First-principles data

(101) surface of α-cristobalite SiO2 with 4.9 Q³ silanols/nm², band of the bend of OH bonded to Si (mixed with the Si-O stretch of OH bonded to Si; motion of the slab's own bonds; 3 modes per cell) at the reacting site before the step O-H* + Hf(OiPr)4 → O-Hf(OiPr)3* + iPrOH, lateral cell size 1.6 nm²; r²SCAN+rVV10 (remark: such values missed their lab check in r2SCAN+rVV10); intensity-weighted centroid of the harmonic frequencies: 982 1/cm